| formula | system | theory | remark | result |
|---|---|---|---|---|
| gas-phase reaction Ti(N(CH3)2)4 + cyclo[NHSiH2NHSiH2] → Ti(NHSiH2NHSiH2N(CH3)2)(N(CH3)2)3 | second reactant: a molecular model of a silazane ring of two Si; surface modeled: silicon nitride | r2SCAN-D4//ωB97X-D3(BJ) | not checked against measurements; a structure keeps a stray imaginary mode | enthalpy change from reactants to products at 298 K -116.6 kJ mol⁻¹ |
| gas-phase conversion of RuF5 to Ru(CH3CH2O)F4 via protonolysis by CH3CH2OH with release of HF | - | PW6B95-D3(BJ)//ωB97X-D3(BJ) | the same calculation in ωB97M-V missed its lab check on transition metals' reaction enthalpies | enthalpy change from reactants to products at 298 K -80.7 kJ mol⁻¹ |
| gas-phase conversion of SiCl3F to SiCl4 via protonolysis by HCl with release of HF | - | CCSD(T)//ωB97X-D3(BJ) | - | enthalpy change from reactants to products at 298 K 55.2 kJ mol⁻¹ |
| gas-phase oxidative addition Rh(EtCp) + H2O → RhH(EtCp)(OH) | - | CCSD(T)//ωB97X-D3(BJ) | the same calculation in ωB97M-V missed its lab check on transition metals' reaction enthalpies | enthalpy change from reactants to products at 298 K -138.5 kJ mol⁻¹ |
| the gas-phase abstraction Ta(CH3)3Cl2 + OH → Ta(CH2)(CH3)2Cl2 + H2O | - | r2SCAN-D4//ωB97X-D3(BJ) | the same calculation in ωB97M-V missed its lab check on transition metals' reaction enthalpies | enthalpy change from reactants to products at 298 K -91.1 kJ mol⁻¹ |
| the gas-phase oxidative addition Pt(acac)2 + CH3CH2I → Pt(C2H5)(acac)2I | acac: acetylacetonate | r2SCAN-D4//ωB97X-D3(BJ) | the same calculation in ωB97M-V missed its lab check on transition metals' reaction enthalpies | enthalpy change from reactants to products at 298 K -58.1 kJ mol⁻¹ |
| gas-phase oxidative addition MoHCp(CO)2 + CH4 → MoH2(CH3)Cp(CO)2 | - | PBE0-D3(BJ)//ωB97X-D3(BJ) | the same calculation in ωB97M-V missed its lab check on transition metals' reaction enthalpies; the path may end in a higher isomer of the product | enthalpy change from reactants to products at 298 K -15.1 kJ mol⁻¹ |
| gas-phase conversion of Sc(NH2)Br2 to Sc(NH2)2Br via protonolysis by NH3 with release of HBr | - | PBE0-D3(BJ)//ωB97X-D3(BJ) | the same calculation in ωB97M-V missed its lab check on transition metals' reaction enthalpies | enthalpy change from reactants to products at 298 K 110.2 kJ mol⁻¹ |
| protolysis reaction InF3(g) + CH3CH(CH3)OH(g) → In(CH3CH(CH3)O)F2(g) + HF(g) | - | PW6B95-D3(BJ)//ωB97X-D3(BJ) | - | enthalpy change from reactants to products at 298 K 9.3 kJ mol⁻¹ |
| the gas-phase ligand exchange Al(CH3)2Cl + TiCl4 → Al(CH3)Cl2 + Ti(CH3)Cl3 | - | r2SCAN-D4//ωB97X-D3(BJ) | not checked against measurements | enthalpy change from reactants to products at 298 K 6.4 kJ mol⁻¹ |
| the gas-phase oxidative addition Pt(CH3)2(CO)2 + Si2H6 → Pt(SiH3)2(CH3)2(CO)2 | - | ωB97M-V//ωB97X-D3(BJ) | this method missed its lab check on transition metals' reaction enthalpies | enthalpy change from reactants to products at 298 K -29.7 kJ mol⁻¹; ΔG of reaction at 100 °C and 1 bar 36.0 kJ mol⁻¹; ΔG of reaction at 200 °C and 1 bar 54.2 kJ mol⁻¹; ΔG of reaction at 300 °C and 1 bar 72.2 kJ mol⁻¹; ΔG of reaction at 400 °C and 1 bar 90.2 kJ mol⁻¹ |
| gas-phase abstraction pathway from YCl3 + CH3 to YCl2 + CH3Cl | - | CCSD(T)//ωB97X-D3(BJ) | the same calculation in ωB97M-V missed its lab check on transition metals' reaction enthalpies | enthalpy change from reactants to products at 298 K 169.6 kJ mol⁻¹ |